Computed values

GGA-PBEsol gives LaAlSi2 in P-3m1 a calculated band gap of 0.00 eV.

GGA-PBEsol gives LiPt intermetallic in P6̄m2 a phonon-limited resistivity at 300 K along the best direction of 3.39 μΩ cm, a ratio of the highest to the lowest resistivity by direction of 3.40, a phonon-limited resistivity at 77 K by Ziman's formula of 0.72 μΩ cm, a rise of the phonon-limited resistivity with temperature at 300 K of 0.36 % per K, a Drude lifetime of the electrons at 300 K of 23.5 fs and a plasma energy in PBEsol of 6.85 eV.